tetragonal Pd5SnSi (P4/mmm, no. 123) was studied in r2SCAN, where its volume equals 16 Å³/atom. monoclinic GdDy3Ni4 (Pm, no. 6) was studied in r2SCAN, where its volume equals 20 Å³/atom. rhombohedral AgZn7Ni8O16 (R-3m, no. 166) was studied in r²SCAN+U, where its volume equals 10 Å³/atom. Within HSE06, triclinic Gd8CoAl7O24 (P-1, no. 2) is found to have a volume of 10 Å³/atom. Within r2SCAN, Ti2AlC MAX phase (P63/mmc) is found to have a volume of 14 Å³/atom. Within r²SCAN+rVV10, rhombohedral LiBiSn3Te5 (R3m, no. 160) is found to have a volume of 31 Å³/atom. Mg3Rh2Cu (P-3m1) was studied in r²SCAN+rVV10, where its volume equals 15 Å³/atom. orthorhombic YNbN2 (Pnma, no. 62) was studied in r2SCAN, where its volume equals 13 Å³/atom. Within r2SCAN, Ca3SnSe4 (Cmmm) is found to have a volume of 27 Å³/atom. Within r²SCAN+rVV10, monoclinic KErBr4 (P2/c, no. 13) is found to have a volume of 34 Å³/atom. Within r2SCAN, triclinic Ti53GaC27N27 (P1, no. 1) is found to have a volume of 10 Å³/atom. Within r²SCAN+rVV10, HfTi3 (P6/mmm) (no spin) is found to have a volume of 18 Å³/atom.